amorphous InGaZnO4, O atom (neighbours In at 2.10 Å (which has 5 O), In at 2.12 Å (5 O), In at 2.13 Å (5 O); 2.85 Å from the defect) at an O vacancy (charge +2; the missing O was bonded to 1 In, 1 Ga and 1 Zn; nearest metals Zn at 2.3 Å, In at 2.6 Å, Ga at 2.7 Å, Zn at 3.2 Å and In at 3.4 Å), 1 eV broadening, energy scale calibrated to ZnO's measured peak | r2SCAN with a full core hole (remark: not checked against measurements; a learned potential made the glass) | cross section at the 1st of 4 maxima in the O K-edge NEXAFS spectrum 1.25 Mb | oxygen K-edge photoabsorption cross section at peak 2 of 4 0.53 Mb | O K-edge absorption cross section at the 3rd of 4 peaks 0.53 Mb | O K-edge absorption cross section at the 4th of 4 peaks 0.52 Mb